Computed values

Li3Fe2(PO4)2F2 (P-1) / r2SCAN+U / electron effective mass m_n* (density of states): 27 m₀ / effective density of states in the conduction band at 300 K: 3.5e+21 per cm³ / separation between the lowest conduction band and the next one of the same spin: 0.06 eV / density of states effective mass of holes: 25 m₀ / N_v at 300 K: 3.1e+21 per cm³ / energy separation to the next valence band of the same spin: 1.08 eV
C13H23N3O3 (P1) / r2SCAN+rVV10 / C45: -2.3 GPa / C46: -1.0 GPa / C56: 0.4 GPa
BaCo(SeO3)2 (C2/c) / r2SCAN+U / K/μ: 2.16 / longitudinal sound velocity: 3.96 km/s / transverse speed of sound: 2.12 km/s / v_m: 2.37 km/s / Debye temperature θ_D: 276 K / minimum lattice thermal conductivity κ_min: 0.70 W/m·K
La3BiSe2 (P-3m1) / r2SCAN+rVV10 / shortest La–Se bond length: 3.08 Å / shortest La–Bi bond length: 3.24 Å
Ba4SbP2 (I-42d) / r2SCAN+rVV10 / zz component of the Ba electric-field-gradient tensor in its principal axis system: -7.09 ×10²¹ V/m² / η of the EFG at Ba: 0.65 / magnitude of the Ba quadrupole coupling constant: 40.4 MHz / Ba NQR frequency ν_NQR (highest line): 21.6 MHz / zz component of the Sb electric-field-gradient tensor in its principal axis system: 1.22 ×10²¹ V/m² / η of the EFG at Sb: 0.00
Ba2Zn3In4Sn (P-4m2) / r2SCAN / density ρ: 6.53 g cm⁻³
SrAlON (Pca2_1) / r2SCAN / zz component of the N electric-field-gradient tensor in its principal axis system: 1.40 ×10²¹ V/m² / η of the EFG at N: 0.93 / magnitude of the N quadrupole coupling constant: 0.690 MHz / N NQR frequency ν_NQR (highest line): 0.678 MHz
K3Cd2ZnF9 (P-3m1) / HSE06 / calculated electronic band gap: 5.41 eV